First-principles data

compound & space group & system & theory & result \\
\hline
NiMnSi & Pnma & - & GGA-PBE & enthalpy of formation -0.47 eV atom⁻¹ \\
CeTe$_2$ & P4/nmm & - & GGA-PBE & crystallographic density D$_x$ 7.01 g/cm^3; energy above the convex hull of competing phases 9 meV per atom; E$_{coh}$ 4.30 eV atom⁻¹; DOS at the Fermi level 1.29 per eV per atom \\
Co$_2$MnLi & Fm$\bar{3}$m & - & r²SCAN & enthalpy of formation 0.27 eV atom⁻¹ \\
MoTiSr$_2$O$_6$ & Fm$\bar{3}$m & - & HSE & V/N 12.3 Å^3/atom \\
VSb & Cmcm & non-spin-polarized & r²SCAN & V/N 19.9 Å^3/atom \\
Cs3Rb4K2As3 & P-3m1 & - & HSE & theoretical E$_{gap}$ 1.53 eV \\
TiBaSe$_2$S & Cmc2$_1$ & - & r²SCAN+rVV10 & V/N 24.9 Å^3/atom \\
CuZrB & Pmmm & - & r²SCAN & net magnetic moment μ 0.00 μ_B/atom \\